DFT results

aqueous [BiCl2(OH)(H2O)2], distorted square pyramidal, singlet
functional: B3LYP-D4/C-PCM with no outer waters
minimum bismuth-to-chlorine bond distance: 2.612 angstrom
length of the longest bismuth–chlorine bond: 2.632 angstrom
Bi–OH bond length: 2.136 angstrom
minimum Bi–O(H2O) bond distance: 2.642 angstrom
longest Bi–water bond distance: 2.648 angstrom